A hydroxyl's H at interstitial H (charge +1) in amorphous InGaZnO4 (cooled at 3 K/ps) was studied in r2SCAN (remark: such values missed their lab check, which had only other elements; a learned potential made the glass; some sites include a lasting rearrangement of the glass), where its magnitude of the ²H NQCC C_Q, 33-site average equals 0.232 MHz, its unsigned quadrupolar coupling C_Q of the ²H nucleus, lowest value among 33 sites equals 0.128 MHz, its max abs(C_Q) for ²H over 33 sites equals 0.299 MHz, its ²H C_Q magnitude std. dev. (1σ, 33 sites) equals 0.044 MHz, its magnitude of the ²H quadrupole coupling constant C_Q (e²qQ/h), mean of 3 sites whose O bonds to 2 In equals 0.247 MHz and its mean magnitude of the ²H quadrupolar coupling constant C_Q over the 5 sites whose O is bonded to 2 In and 1 Zn equals 0.271 MHz.